* C24H26N2O18 (space group P-1, #2): r2SCAN+rVV10 volume 8.7 Å³/atom
* CuUSn2S5 (space group Cmc2_1, #36): r2SCAN+rVV10 shifted to the HSE06 gap computed onset above band gap 0.35 eV, onset of direct absorption at 10 per μm 1.96 eV, direct absorption at 589 nm 12 per μm, efficiency of an ideal solar cell 0.5 μm thick by direct absorption 17.4 %
* CaV2Al20 (space group Fd-3m, #227): r2SCAN absorption of a small sphere in water (400 to 700 nm) 8.9 μm²/μm³, absorption of a small sphere in water (700 to 1350 nm) 2.5 μm²/μm³
* Y2Cd3Pb3 (space group Pmmm, #47): r2SCAN unscreened plasma energy of free electrons 5.38 eV, least unscreened plasma energy over polarisations 5.31 eV, lowest plasmon 12.12 eV, plasmonic quality −ε1/ε2 at 633 nm 0.71, sunlight absorbed by an opaque piece 28 %, daylight through a 10 nm film 23 %
* La4In3Ga (space group P4/mmm, #123): r2SCAN states at the Fermi level per eV per atom of its element (La 5d) 0.52, states at the Fermi level per eV per atom of its element (La 4f) 0.057, states at the Fermi level per eV per atom of its element (In 5s) 0.033, states at the Fermi level per eV per atom of its element (In 5p) 0.19, states at the Fermi level per eV per atom of its element (Ga 4s) 0.035, states at the Fermi level per eV per atom of its element (Ga 4p) 0.21
* Fr5AgPoO2 (space group P4/mmm, #123): r2SCAN+rVV10 shifted to the HSE06 gap refractive index at 589 nm (across c) 2.14, refractive index at 589 nm (along c) 2.22
* ThCr2Si2-type TlCo2Se2 (space group I4/mmm, #139): r2SCAN elastic constant (C11) 92.3 GPa, elastic constant (C12) 28.7 GPa, elastic constant (C13) 27.3 GPa, elastic constant (C33) 62.4 GPa, elastic constant (C44) 17.1 GPa, elastic constant (C66) 27.8 GPa
* Ca3In2N4 (space group C2/c, #15): r2SCAN electrons per atom (filled shells, In 5s) 0.9, band centre from the valence band top (filled shells, In 5s) -6.18 eV, electrons per atom (filled shells, In 5p) 1.1, band centre from the valence band top (filled shells, In 5p) -2.80 eV, electrons per atom (filled shells, N 2p) 4.5, band centre from the valence band top (filled shells, N 2p) -1.74 eV
* CaCd2NpO6 (space group R3, #146): r2SCAN+U other spins edge below the valence band top 0.02 eV, other spins edge above the conduction band bottom 0.14 eV
* Sr3Co2IrO9 (space group C2, #5): r2SCAN+U elastic constant (C46) -21.0 GPa
* RbCuMnBr6 (space group C2, #5): r2SCAN+U+rVV10 shifted to the HSE06 gap refractive index at 589 nm (at 26° from a) 1.59, refractive index at 589 nm (at 33° from c) 2.20, refractive index at 589 nm (at 3° from b) 2.38
* TlZn4Sb3O12 (space group R3, #146): r2SCAN distance to the next valence band 0.61 eV